Calculations on Na<sub>2</sub>CdThTe<sub>4</sub> (P2/m) with r2SCAN (remark: doubtful: two programs disagree under PBEsol) yield an electron band mass of 0.56 m_0.

With rev-vdW-DF2+U, we obtain for Mg<sub>3</sub>Zn<sub>2</sub>Se<sub>2</sub>Te<sub>3</sub> (Imm2) an electron band mass of 0.15 m_0.

With PBEsol+D3, we obtain for Ba<sub>2</sub>AuP (Fm-3m) an electron band mass of 0.12 m_0.

Calculations on La<sub>2</sub>AlGaO<sub>6</sub> (R-3) with PBEsol yield an electron band mass of 1.48 m_0.

With LDA, we obtain for CsTl<sub>2</sub>InCl<sub>6</sub> (R3) an electron band mass of 2.08 m_0.

Calculations on In2BP3 (I-4m2) with PBEsol (remark: doubtful: the gap is so narrow that the bands may be inverted) yield an electron band mass of 0.25 m_0.

Calculations on AlYO<sub>3</sub> (P2<sub>1</sub>/m) with HSE06 yield an electron band mass of 0.45 m_0.

With PBEsol, we obtain for Ra<sub>4</sub>AsP<sub>3</sub>H<sub>4</sub> (R3m) an electron band mass of 0.48 m_0.

Calculations on Mg<sub>2</sub>Pb<sub>4</sub>S<sub>3</sub>Se<sub>3</sub> (Cm) with r2SCAN yield an electron band mass of 0.29 m_0.

With r2SCAN, we obtain for BaGe2Te3 (P-3m1) an electron band mass of 0.20 m_0.

Calculations on Lu2Cl3I3 (P-6) with SG4 (remark: doubtful) yield an electron band mass of 0.70 m_0.

Calculations on CsAgCaTe<sub>2</sub> (I-4m2) with PBEsol yield an electron band mass of 0.19 m_0.

With optB88-vdW, we obtain for AlGaO2Cl2 (Pmm2) an electron band mass of 0.42 m_0.

Calculations on MgZn<sub>3</sub>SeTe<sub>2</sub>S (Pm) with LDA (remark: doubtful: the gap is so narrow that the bands may be inverted) yield an electron band mass of 0.09 m_0.

With BLYP, we obtain for KAgTiF<sub>6</sub> (P312) (remark: doubtful) an electron band mass of 6.02 m_0.

With r2SCAN, we obtain for LaLuCN<sub>2</sub>O<sub>2</sub> (P3m1) an electron band mass of 0.80 m_0.

With PBEsol, we obtain for Mg<sub>3</sub>Zn<sub>2</sub>Se<sub>5</sub> (R-3m) an electron band mass of 0.23 m_0.

With HSE06, we obtain for NaSnGaF<sub>6</sub> (P3) (remark: doubtful) an electron band mass of 0.74 m_0.

Calculations on CdZnIn4O8 (R3m) with PBEsol yield an electron band mass of 0.15 m_0.

Calculations on K3H2Cl (P-3m1) with r2SCAN yield an electron band mass of 0.53 m_0.

With HSE06, we obtain for Al<sub>4</sub>PAsSb<sub>2</sub> (Cm) an electron band mass of 0.16 m_0.

With PBEsol, we obtain for Mg<sub>2</sub>Hf<sub>2</sub>GeO<sub>8</sub> (C2) (remark: doubtful) an electron band mass of 0.55 m_0.

Calculations on Ba<sub>2</sub>SrV<sub>2</sub>O<sub>8</sub> (R-3m) with AM05 yield an electron band mass of 1.89 m_0.

Calculations on MgHg<sub>3</sub>S<sub>2</sub>SeTe (Cm) with PBEsol+D3(BJ) (remark: doubtful: it relaxed to a cell whose proportions differ from the given one's by over 8%) yield an electron band mass of 0.05 m_0.

With r2SCAN, we obtain for Sr9P5N (Cm) an electron band mass of 0.30 m_0.

Calculations on CsNaLi<sub>2</sub>Se<sub>2</sub> (P4mm) with PBEsol yield an electron band mass of 0.27 m_0.

With WC, we obtain for Ca<sub>2</sub>ThTe<sub>4</sub> (Cmmm) (remark: doubtful) an electron band mass of 0.51 m_0.

Calculations on Cd3Zn2STe4 (Cm) with PBEsol yield an electron band mass of 0.07 m_0.

Calculations on Na<sub>2</sub>SrSiO<sub>4</sub> (I-42m) with r2SCAN yield an electron band mass of 0.44 m_0.

Calculations on Ga<sub>2</sub>Al<sub>3</sub>P<sub>4</sub>As (Imm2) with LDA (remark: doubtful) yield an electron band mass of 0.36 m_0.

Calculations on CsKRbIrH<sub>6</sub> (F-43m) with PBEsol yield an electron band mass of 0.62 m_0.

With AK13, we obtain for CsMg<sub>2</sub>Cd<sub>2</sub>Bi<sub>3</sub> (P4mm) an electron band mass of 0.19 m_0.